Formula & Symmetry & System & Functional & Remark & Result \\
\hline
B2 PdMn & Pm-3m & point defect In_Pd, 1 in 16 & PBEsol+DMFT & not the ground state & largest long-lived d-shell local moment in the paramagnetic state 3.980 Bohr magnetons; highest instantaneous on-site magnetic moment of the d electrons 4.056 Bohr magnetons \\
NiSe2V2O10 & P-1 & point defect v_V^{×}, 30-atom cell & PBEsol+DMFT & - & largest long-lived d-shell local moment in the paramagnetic state 0.874 Bohr magnetons; highest instantaneous on-site magnetic moment of the d electrons 1.466 Bohr magnetons \\
Co6Ni3Cu & Amm2 & (010) surface, 12.3 Å film & PBEsol+DMFT & - & largest long-lived d-shell local moment in the paramagnetic state 1.668 Bohr magnetons; highest instantaneous on-site magnetic moment of the d electrons 1.894 Bohr magnetons; m*/m_band 3.088 \\
Nb9Ta2 & C2/m & - & PBEsol+DMFT & - & largest long-lived d-shell local moment in the paramagnetic state 0.145 Bohr magnetons; highest instantaneous on-site magnetic moment of the d electrons 1.743 Bohr magnetons; m*/m_band 1.099 \\
MnPt2Se6 & C2/m & - & PBEsol+DMFT & - & largest long-lived d-shell local moment in the paramagnetic state 3.421 Bohr magnetons; highest instantaneous on-site magnetic moment of the d electrons 3.626 Bohr magnetons \\
(010)-oriented Zr2MnIn2Se6 surface & C2/m & 11.3 Å film & PBEsol+DMFT & - & largest long-lived d-shell local moment in the paramagnetic state 4.761 Bohr magnetons; highest instantaneous on-site magnetic moment of the d electrons 4.787 Bohr magnetons \\
hexagonal SnMn3 & - & point defect In_Sn, 1 in 6 & PBEsol+DMFT & doubtful: the result may owe much to the strain of another method's geometry & largest long-lived d-shell local moment in the paramagnetic state 3.338 Bohr magnetons; highest instantaneous on-site magnetic moment of the d electrons 3.535 Bohr magnetons \\
spinel Ni2GeO4 & - & point defect Hf_Ni, 1 in 8 & PBEsol+DMFT & - & largest long-lived d-shell local moment in the paramagnetic state 1.900 Bohr magnetons; highest instantaneous on-site magnetic moment of the d electrons 1.935 Bohr magnetons \\
VCdO3 & Pnma & - & PBEsol+DMFT & - & largest long-lived d-shell local moment in the paramagnetic state 0.997 Bohr magnetons; highest instantaneous on-site magnetic moment of the d electrons 1.584 Bohr magnetons \\
Pt14CoMo & P4/mmm & point defect V_Pt^{×} (site 4 of 5), 32-atom cell & PBEsol+DMFT & - & largest long-lived d-shell local moment in the paramagnetic state 1.797 Bohr magnetons; highest instantaneous on-site magnetic moment of the d electrons 1.983 Bohr magnetons \\
(11-20)-oriented Cu2NiCo3 surface & P-6m2 & 3.7 Å film & PBEsol+DMFT & - & largest long-lived d-shell local moment in the paramagnetic state 1.604 Bohr magnetons; highest instantaneous on-site magnetic moment of the d electrons 1.871 Bohr magnetons; m*/m_band 5.355 \\
Co2Fe9Mn & P4/mmm & - & PBEsol+DMFT & - & largest long-lived d-shell local moment in the paramagnetic state 3.018 Bohr magnetons; highest instantaneous on-site magnetic moment of the d electrons 3.345 Bohr magnetons \\
MoWS4 & Cmm2 & - & PBEsol+DMFT & - & largest long-lived d-shell local moment in the paramagnetic state 0.038 Bohr magnetons; highest instantaneous on-site magnetic moment of the d electrons 1.720 Bohr magnetons \\
Ni & Fm-3m & In substituting for Ni, 1 in 27 & PBEsol+DMFT & - & largest long-lived d-shell local moment in the paramagnetic state 0.322 Bohr magnetons; highest instantaneous on-site magnetic moment of the d electrons 1.045 Bohr magnetons \\
MnPbMg2O6 & R3 & - & PBEsol+DMFT & - & largest long-lived d-shell local moment in the paramagnetic state 2.977 Bohr magnetons; highest instantaneous on-site magnetic moment of the d electrons 3.184 Bohr magnetons \\
(100)-oriented Zr2Fe2CSi2 surface & C2/m & 11.9 Å film & PBEsol+DMFT & - & largest long-lived d-shell local moment in the paramagnetic state 1.735 Bohr magnetons; highest instantaneous on-site magnetic moment of the d electrons 2.240 Bohr magnetons \\